First-principles data

CaAlMn2Bi4 (Pmm2), on the lattice of CaMgMn2Bi4 by r2SCAN -> maximum atom-resolved spin moment 3.972 Bohr magnetons
VPbB3O7 (Cmme) by PBE+U -> maximum atom-resolved spin moment 1.910 Bohr magnetons